Calculated properties

## LiRbSO [#156]
revPBE results
directionally averaged hole effective mass (harmonic mean): 2.869 m_0

## polar orthorhombic zirconia, under biaxial strain of -1% in the (001) plane
GGA-PBE results
directionally averaged hole effective mass (harmonic mean): 1.918 m_0
E_strain: 2.888 meV/atom
mean biaxial stress (tension positive): -4.062 GPa

## MgBi2TiO6 [R3], -1.6% biaxial strain in the (0001) plane
RPBE results
remark: doubtful
directionally averaged hole effective mass (harmonic mean): 2.393 m_0

## rock-salt CaSe [Fm-3m]
GGA-PBE results
directionally averaged hole effective mass (harmonic mean): 0.406 m_0

## CdZn5SeTe5 [P3m1]
GGA-PBEsol results
directionally averaged hole effective mass (harmonic mean): 0.242 m_0

## CaGeMoO6 [P312], on the lattice of SrGeMoO6
GGA-PBE results
remark: doubtful
directionally averaged hole effective mass (harmonic mean): 2.907 m_0

## Mo2Se3Te [Imm2], +3% biaxial strain in the (010) plane
rev-vdW-DF2 results
directionally averaged hole effective mass (harmonic mean): 0.909 m_0
E_strain: 21.58 meV/atom
mean biaxial stress (tension positive): 5.180 GPa

## InAl2GaPAs3 [Pm], +0.5% biaxial strain in the (001) plane
RPBE results
remark: doubtful
directionally averaged hole effective mass (harmonic mean): 0.196 m_0

## rock salt barium selenide [#225], pressurized to 1 GPa
vdW-DF2 results
directionally averaged hole effective mass (harmonic mean): 0.496 m_0

## alpha-Ga2O3 [R-3c], -2% uniaxial strain along [0001]
GLLB-SC results
directionally averaged hole effective mass (harmonic mean): 1.716 m_0

## GaTlZnO4 [#160], pressurized to 1.5 GPa
GGA-PBEsol results
remark: doubtful
directionally averaged hole effective mass (harmonic mean): 0.601 m_0

## pyrite-type HAlO2, uniaxial strain ∥ [001]: +2.4%, transverse dimensions constant
LDA results
directionally averaged hole effective mass (harmonic mean): 1.073 m_0

## lonsdaleite (carbon), (0001) biaxial strain, ε_∥ = +1.6%, ε_⊥ = 0
GGA-PBE results
directionally averaged hole effective mass (harmonic mean): 0.458 m_0
E_strain: 11.00 meV/atom
mean biaxial stress (tension positive): 19.02 GPa
experimental value: unstrained C (diamond, Fd-3m): hole mass 0.75 m_e (Hall effective mass)

## ordered MgS0.875Se0.125 [#156]
GGA-PBE results
directionally averaged hole effective mass (harmonic mean): 0.730 m_0

## PdNa2C2 [#164], (0001) biaxial strain, ε_∥ = +2.4%, ε_⊥ = 0
GLLB-SC results
remark: doubtful
directionally averaged hole effective mass (harmonic mean): 0.808 m_0

## ordered Zr0.25Ti0.75O2 [#10]
GGA-PBE results
directionally averaged hole effective mass (harmonic mean): 2.360 m_0

## ordered Ga0.5In1.5O3 [#8], under biaxial strain of +0.8% in the (001) plane
LDA results
remark: doubtful
directionally averaged hole effective mass (harmonic mean): 1.468 m_0

## GaAlCu2O4 [#164]
LDA results
remark: doubtful
directionally averaged hole effective mass (harmonic mean): 3.807 m_0

## InBN2 [#160]
revPBE results
directionally averaged hole effective mass (harmonic mean): 0.327 m_0

## MgSiN2 [R3m], +1.5% biaxial strain in the (0001) plane
rSCAN results
remark: doubtful
directionally averaged hole effective mass (harmonic mean): 0.964 m_0

## thiogallate-type cadmium thioaluminate
GGA-PBEsol results
remark: doubtful
directionally averaged hole effective mass (harmonic mean): 1.968 m_0

## TiSc2SrO6 [#155]
AM05 results
remark: doubtful
directionally averaged hole effective mass (harmonic mean): 1.578 m_0

## SnPbI4 [#166], under biaxial strain of +0.5% in the (0001) plane
rev-vdW-DF2 results
directionally averaged hole effective mass (harmonic mean): 0.857 m_0
E_strain: 0.168 meV/atom
mean biaxial stress (tension positive): 0.139 GPa

## Zr2HfSr3O9 [#123], +2% strain applied along the [001] axis
r²SCAN results
directionally averaged hole effective mass (harmonic mean): 1.317 m_0
E_strain: 5.178 meV/atom
uniaxial normal stress (compression negative): 5.866 GPa